DFT results

## clean 2×1-reconstructed Si(001) surface containing rebonded SB steps, reaction Si3H8(g) → SiH(SiH3)2* + H* (dissociative adsorption) at the two atoms of the upper terrace's last dimer (bare Si and bare Si), 4.73 nm² surface cell
RPBE//r2SCAN+rVV10 results
remark: not checked against measurements; the steps were kept buckled, though a level form with spins is lower in some methods
reactant adsorption energy (negative if bound): 0.18 eV
reaction energy ΔE, separated reactants → product: -1.57 eV

## non-crystalline SiO2 carrying 4.1 Si-CH3 moieties per nm², etch step (*O)2Si(CH3)2 + H2O(g) → (*O)2Si(CH3)(OH) + CH4(g) (H2O replacing CH3), 1.45 nm² slab cell, reaction at the Si with starting bonds of 1.64 and 1.65 Å to O and 1.84 and 1.85 Å to C, of which the 1.85 Å one is cleaved
RPBE//r2SCAN+rVV10 results
remark: not checked against measurements; one patch of a glass that a learned potential made; one site of one small amorphous model
E_ads of the reactant (negative if bound): -0.04 eV
energy of the separated products relative to the separated reactants for the best site found: -1.97 eV